Relaxed structures from a DFT study of the reaction F* + H* → HF(g) (recombinative desorption) at facing atoms of two dimer rows (Ge-F and Sn-H) on otherwise clean Ge(001)-2×1

They can include metastable forms and reference structures, such as a clean host or a free molecule. Learned potentials proposed many of the starting structures, and made any amorphous part.

A slab (FGe111H33Sn), relaxed in r2SCAN+rVV10 with the first 64 atoms held:
146
Lattice="16.001 0 0 0 16.001 0 0 0 25" pbc="T T F"
H 2 0.829 6
H 6 0.829 6
H 10.001 0.829 6
H 14.001 0.829 6
H 2 3.171 6
H 6 3.171 6
H 10.001 3.171 6
H 14.001 3.171 6
H 2 4.829 6
H 6 4.829 6
H 10.001 4.829 6
H 14.001 4.829 6
H 2 7.171 6
H 6 7.171 6
H 10.001 7.171 6
H 14.001 7.171 6
H 2 8.83 6
H 6 8.83 6
H 10.001 8.83 6
H 14.001 8.83 6
H 2 11.172 6
H 6 11.172 6
H 10.001 11.172 6
H 14.001 11.172 6
H 2 12.83 6
H 6 12.83 6
H 10.001 12.83 6
H 14.001 12.83 6
H 2 15.172 6
H 6 15.172 6
H 10.001 15.172 6
H 14.001 15.172 6
Ge 2 2 7
Ge 6 2 7
Ge 10.001 2 7
Ge 14.001 2 7
Ge 2 6 7
Ge 6 6 7
Ge 10.001 6 7
Ge 14.001 6 7
Ge 2 10.001 7
Ge 6 10.001 7
Ge 10.001 10.001 7
Ge 14.001 10.001 7
Ge 2 14.001 7
Ge 6 14.001 7
Ge 10.001 14.001 7
Ge 14.001 14.001 7
Ge 0 2 8.414
Ge 4 2 8.414
Ge 8.001 2 8.414
Ge 12.001 2 8.414
Ge 0 6 8.414
Ge 4 6 8.414
Ge 8.001 6 8.414
Ge 12.001 6 8.414
Ge 0 10.001 8.414
Ge 4 10.001 8.414
Ge 8.001 10.001 8.414
Ge 12.001 10.001 8.414
Ge 0 14.001 8.414
Ge 4 14.001 8.414
Ge 8.001 14.001 8.414
Ge 12.001 14.001 8.414
Ge 4.074 0 9.825
Ge 7.997 0 9.819
Ge 12.06 0 9.82
Ge 15.985 0 9.832
Ge 4.02 4.003 9.831
Ge 7.958 3.996 9.817
Ge 12.003 3.995 9.816
Ge 15.933 4.001 9.827
Ge 4.068 8 9.827
Ge 7.996 8.001 9.827
Ge 12.046 8 9.823
Ge 15.969 8.001 9.825
Ge 4.021 11.998 9.831
Ge 7.958 12.005 9.818
Ge 12.003 12.005 9.816
Ge 15.933 12.001 9.827
Ge 2.042 0.002 11.144
Ge 10.034 0.001 11.146
Ge 2.021 8.003 11.131
Ge 1.964 4.009 11.153
Ge 9.979 4.009 11.158
Ge 10.029 8.001 11.165
Ge 1.965 11.996 11.151
Ge 9.979 11.99 11.157
Ge 6.043 0 11.325
Ge 14.023 0 11.331
Ge 5.994 3.991 11.313
Ge 13.955 3.991 11.315
Ge 6.034 8 11.333
Ge 14.011 8 11.328
Ge 5.994 12.009 11.313
Ge 13.954 12.009 11.315
Ge 1.997 2.007 12.545
Ge 10.003 1.998 12.532
Ge 2.002 6.028 12.544
Ge 9.974 5.997 12.544
Ge 2.003 9.979 12.541
Ge 9.974 10.005 12.547
Ge 1.998 13.997 12.543
Ge 10.003 14.003 12.528
Ge 6.031 1.998 12.784
Ge 13.97 1.999 12.788
Ge 6.094 5.979 12.771
Ge 13.932 5.985 12.771
Ge 6.093 10.021 12.771
Ge 13.933 10.015 12.769
Ge 6.032 14.002 12.786
Ge 13.969 14 12.789
Ge 3.944 1.823 14.122
Ge 11.896 1.877 14.144
Ge 0.063 2.104 14.117
Ge 8.103 2.136 14.14
Ge 0.024 5.819 14.084
Ge 3.986 5.927 14.051
Ge 11.875 6.154 14.145
Ge 11.877 9.845 14.147
Ge 3.985 10.076 14.05
Ge 0.027 10.164 14.079
Ge 0.063 13.881 14.118
Ge 8.105 13.863 14.138
Ge 11.893 14.123 14.142
Ge 3.943 14.179 14.122
Ge 8.139 5.921 14.158
Ge 8.138 10.079 14.159
Ge 8.99 -0.001 14.916
Ge 2.987 3.893 14.917
Ge 10.985 4.013 14.91
Ge 0.655 7.992 14.943
Ge 10.985 11.986 14.909
Ge 2.986 12.108 14.919
Ge 0.982 15.993 14.922
Ge 8.853 7.999 15.295
Sn 3.276 8.001 15.486
Ge 3.378 0 15.75
Ge 0.592 3.981 15.728
Ge 8.609 4.014 15.743
Ge 0.59 12.005 15.727
Ge 8.61 11.986 15.743
Ge 11.379 -0.001 15.752
Ge 11.394 8 15.807
F 8.05 7.998 16.875
H 3.685 8.002 17.15

A slab (FGe111H35Sn), relaxed in r2SCAN+rVV10 with the first 64 atoms held:
148
Lattice="16.001 0 0 0 16.001 0 0 0 25" pbc="T T F"
H 2 0.829 6
H 6 0.829 6
H 10.001 0.829 6
H 14.001 0.829 6
H 2 3.171 6
H 6 3.171 6
H 10.001 3.171 6
H 14.001 3.171 6
H 2 4.829 6
H 6 4.829 6
H 10.001 4.829 6
H 14.001 4.829 6
H 2 7.171 6
H 6 7.171 6
H 10.001 7.171 6
H 14.001 7.171 6
H 2 8.83 6
H 6 8.83 6
H 10.001 8.83 6
H 14.001 8.83 6
H 2 11.172 6
H 6 11.172 6
H 10.001 11.172 6
H 14.001 11.172 6
H 2 12.83 6
H 6 12.83 6
H 10.001 12.83 6
H 14.001 12.83 6
H 2 15.172 6
H 6 15.172 6
H 10.001 15.172 6
H 14.001 15.172 6
Ge 2 2 7
Ge 6 2 7
Ge 10.001 2 7
Ge 14.001 2 7
Ge 2 6 7
Ge 6 6 7
Ge 10.001 6 7
Ge 14.001 6 7
Ge 2 10.001 7
Ge 6 10.001 7
Ge 10.001 10.001 7
Ge 14.001 10.001 7
Ge 2 14.001 7
Ge 6 14.001 7
Ge 10.001 14.001 7
Ge 14.001 14.001 7
Ge 0 2 8.414
Ge 4 2 8.414
Ge 8.001 2 8.414
Ge 12.001 2 8.414
Ge 0 6 8.414
Ge 4 6 8.414
Ge 8.001 6 8.414
Ge 12.001 6 8.414
Ge 0 10.001 8.414
Ge 4 10.001 8.414
Ge 8.001 10.001 8.414
Ge 12.001 10.001 8.414
Ge 0 14.001 8.414
Ge 4 14.001 8.414
Ge 8.001 14.001 8.414
Ge 12.001 14.001 8.414
Ge 4.067 0 9.824
Ge 7.992 0 9.827
Ge 12.063 0 9.825
Ge 15.99 0 9.829
Ge 4.012 3.997 9.823
Ge 7.949 3.997 9.82
Ge 12.016 3.996 9.82
Ge 15.949 3.998 9.823
Ge 4.049 8 9.826
Ge 7.979 8.001 9.826
Ge 12.05 8 9.825
Ge 15.981 8.001 9.825
Ge 4.013 12.003 9.823
Ge 7.949 12.005 9.82
Ge 12.017 12.004 9.819
Ge 15.949 12.004 9.823
Ge 2.039 0.001 11.15
Ge 9.978 4.002 11.145
Ge 9.98 11.996 11.144
Ge 10.037 -0.001 11.155
Ge 1.975 4.014 11.155
Ge 2.019 8.001 11.151
Ge 10.019 8.001 11.15
Ge 1.975 11.988 11.154
Ge 6.033 0 11.33
Ge 14.027 0 11.333
Ge 5.977 3.991 11.312
Ge 13.975 3.995 11.317
Ge 6.015 8.001 11.331
Ge 14.016 8.001 11.327
Ge 5.977 12.011 11.312
Ge 13.975 12.007 11.317
Ge 1.995 2.005 12.54
Ge 9.995 2.004 12.542
Ge 1.961 6.008 12.536
Ge 9.962 5.994 12.523
Ge 1.96 9.995 12.536
Ge 9.962 10.007 12.525
Ge 1.996 13.997 12.537
Ge 9.996 13.994 12.538
Ge 6.001 2.001 12.789
Ge 13.995 2.003 12.789
Ge 6.029 5.979 12.772
Ge 14.025 5.986 12.775
Ge 6.028 10.023 12.771
Ge 14.024 10.015 12.775
Ge 6.002 14.001 12.791
Ge 13.995 13.999 12.79
Ge 3.919 1.833 14.136
Ge 11.911 1.863 14.139
Ge 0.077 2.125 14.133
Ge 8.08 2.132 14.139
Ge 0.098 5.902 14.125
Ge 8.103 5.873 14.125
Ge 3.922 5.961 14.062
Ge 11.913 6.021 14.068
Ge 3.922 10.042 14.062
Ge 11.913 9.983 14.068
Ge 0.097 10.097 14.125
Ge 8.102 10.132 14.127
Ge 0.078 13.872 14.131
Ge 8.084 13.87 14.137
Ge 11.91 14.142 14.135
Ge 3.918 14.168 14.135
Ge 8.983 0.002 14.917
Ge 2.954 3.91 14.92
Ge 10.953 3.955 14.946
Ge 10.954 12.048 14.947
Ge 2.954 12.093 14.921
Ge 0.981 15.999 14.92
Ge 8.683 8.002 15.224
Ge 0.511 8 15.333
Ge 11.191 8.002 15.328
Sn 3.169 8.002 15.542
Ge 0.574 4.01 15.736
Ge 0.573 11.99 15.735
Ge 3.374 0 15.756
Ge 11.373 0.001 15.75
Ge 8.572 4.005 15.763
Ge 8.57 11.999 15.766
H 15.897 8 16.745
H 11.737 8.003 16.764
F 8.132 7.999 16.899
H 3.856 8.002 17.116

A slab (FGe111H33Sn), relaxed in r2SCAN+rVV10 with the first 64 atoms held:
146
Lattice="16.001 0 0 0 16.001 0 0 0 25" pbc="T T F"
H 2 0.829 6
H 6 0.829 6
H 10.001 0.829 6
H 14.001 0.829 6
H 2 3.171 6
H 6 3.171 6
H 10.001 3.171 6
H 14.001 3.171 6
H 2 4.829 6
H 6 4.829 6
H 10.001 4.829 6
H 14.001 4.829 6
H 2 7.171 6
H 6 7.171 6
H 10.001 7.171 6
H 14.001 7.171 6
H 2 8.83 6
H 6 8.83 6
H 10.001 8.83 6
H 14.001 8.83 6
H 2 11.172 6
H 6 11.172 6
H 10.001 11.172 6
H 14.001 11.172 6
H 2 12.83 6
H 6 12.83 6
H 10.001 12.83 6
H 14.001 12.83 6
H 2 15.172 6
H 6 15.172 6
H 10.001 15.172 6
H 14.001 15.172 6
Ge 2 2 7
Ge 6 2 7
Ge 10.001 2 7
Ge 14.001 2 7
Ge 2 6 7
Ge 6 6 7
Ge 10.001 6 7
Ge 14.001 6 7
Ge 2 10.001 7
Ge 6 10.001 7
Ge 10.001 10.001 7
Ge 14.001 10.001 7
Ge 2 14.001 7
Ge 6 14.001 7
Ge 10.001 14.001 7
Ge 14.001 14.001 7
Ge 0 2 8.414
Ge 4 2 8.414
Ge 8.001 2 8.414
Ge 12.001 2 8.414
Ge 0 6 8.414
Ge 4 6 8.414
Ge 8.001 6 8.414
Ge 12.001 6 8.414
Ge 0 10.001 8.414
Ge 4 10.001 8.414
Ge 8.001 10.001 8.414
Ge 12.001 10.001 8.414
Ge 0 14.001 8.414
Ge 4 14.001 8.414
Ge 8.001 14.001 8.414
Ge 12.001 14.001 8.414
Ge 4.067 0 9.822
Ge 7.991 0 9.827
Ge 12.064 0 9.823
Ge 15.99 0 9.827
Ge 4.01 3.998 9.823
Ge 7.948 3.998 9.82
Ge 12.015 3.997 9.821
Ge 15.951 3.998 9.825
Ge 4.048 8 9.828
Ge 7.976 8.001 9.827
Ge 12.051 8 9.826
Ge 15.981 8.001 9.825
Ge 4.011 12.003 9.823
Ge 7.948 12.004 9.819
Ge 12.016 12.003 9.82
Ge 15.951 12.003 9.825
Ge 2.038 0.001 11.145
Ge 9.979 4.003 11.148
Ge 9.98 11.995 11.146
Ge 10.037 -0.001 11.15
Ge 1.974 4.014 11.161
Ge 2.017 8.002 11.157
Ge 10.018 8 11.151
Ge 1.974 11.988 11.161
Ge 6.032 0 11.33
Ge 14.028 0.001 11.329
Ge 5.975 3.989 11.309
Ge 13.975 3.993 11.315
Ge 6.013 8.001 11.335
Ge 14.018 8.001 11.327
Ge 5.975 12.013 11.309
Ge 13.975 12.009 11.315
Ge 1.996 2.002 12.538
Ge 9.996 2.001 12.539
Ge 1.968 6.015 12.549
Ge 9.951 6.001 12.533
Ge 9.951 9.998 12.533
Ge 1.996 14.001 12.535
Ge 9.996 13.996 12.535
Ge 1.969 9.988 12.551
Ge 5.999 2 12.788
Ge 13.995 2.001 12.786
Ge 6.024 5.974 12.77
Ge 14.026 5.986 12.773
Ge 6.023 10.028 12.769
Ge 14.024 10.016 12.772
Ge 6 14.002 12.79
Ge 13.995 14.001 12.787
Ge 3.918 1.83 14.135
Ge 11.913 1.862 14.133
Ge 0.077 2.122 14.128
Ge 8.08 2.132 14.134
Ge 0.088 5.901 14.133
Ge 8.089 5.865 14.129
Ge 3.93 5.961 14.076
Ge 11.923 6.036 14.072
Ge 3.931 10.04 14.078
Ge 11.922 9.97 14.072
Ge 0.086 10.099 14.133
Ge 8.088 10.139 14.129
Ge 0.078 13.878 14.127
Ge 8.084 13.871 14.131
Ge 11.911 14.143 14.132
Ge 3.916 14.17 14.133
Ge 0.981 0 14.922
Ge 8.983 0.002 14.911
Ge 2.952 3.908 14.914
Ge 10.965 3.961 14.932
Ge 10.964 12.045 14.932
Ge 2.952 12.092 14.916
Ge 8.656 8.001 15.216
Ge 0.483 8 15.368
Ge 11.189 8.002 15.359
Sn 3.157 8 15.551
Ge 11.373 0.002 15.744
Ge 0.573 4.002 15.731
Ge 0.572 11.999 15.731
Ge 3.373 -0.001 15.76
Ge 8.581 4.001 15.76
Ge 8.58 12.003 15.76
F 8.084 8 16.882
H 3.868 8 17.116
